CaTlInBr2Cl2 [Cm]
functional: hybrid DFT (HSE06)
computed band gap: 3.68 eV

Al2N4ZnZr [Pm, monoclinic]
functional: GW (G0W0 from r²SCAN)
computed Eg^dir: 3.866 eV

Ge3O8Si [Cmmm, orthorhombic]
functional: hybrid DFT (HSE06)
computed Eg^dir: 4.471 eV

S2SeZr3 [R32, rhombohedral]
functional: hybrid DFT (HSE06)
computed band gap: 0.00 eV

Ba2CaAl [P4/mmm]
functional: PBEsol+SOC
computed band gap: 0.00 eV

Al4N3P [P3m1, trigonal], P = 3 GPa
functional: OFR2
mean density of states in a window of roughly ±0.2 eV centred on EF: 0.046 states/eV per atom

AsLuNbO8Y [I-4m2, tetragonal]
functional: DFT (PBEsol)
lowest optical phonon frequency at Γ (imaginary shown as negative): 76.26 cm⁻¹
average high-frequency dielectric constant: 3.920
polarization-averaged long-wavelength refractive index: 1.980
signed birefringence (nε − nω): 0.183

AgMnO2 [C2/m], +2% biaxial strain in the (100) plane, other dimensions held
functional: hybrid DFT (HSE06)
remark: not the ground state
magnetic moment: 1.00 μB/atom

zinc-blende AlP, biaxial ε∥ = -2.4%, (111) plane
functional: GFN1-xTB (tight binding)
volume: 20.8 Å³/atom

NaRhSe2 [R-3m, rhombohedral]
functional: DFT (PBEsol)
volume: 20.1 Å³/atom

Cu2Ga3La [P6/mmm, hexagonal], biaxial ε∥ = -0.8%, (10-10) plane
functional: DFT (PBEsol)
volume: 16.8 Å³/atom

Al3As2Sb [I-4m2, tetragonal]
functional: PET-OMat-S (machine-learned potential)
incompressibility: 60 GPa

AgScSeTe [R-3m, rhombohedral]
functional: DFT (r2SCAN)
computed band gap: 1.20 eV

MoGaO4 [Cmmm]
functional: hybrid DFT (HSE06)
volume: 10.3 Å³/atom

Al2C4TaTi5 [P-3m1, trigonal]
functional: HISS
computed band gap: 0.00 eV

BeCd2SeTe2 [P3m1, trigonal]
functional: DFT (PBEsol)
remark: without LO-TO splitting
top zone-centre optical mode: 506 cm⁻¹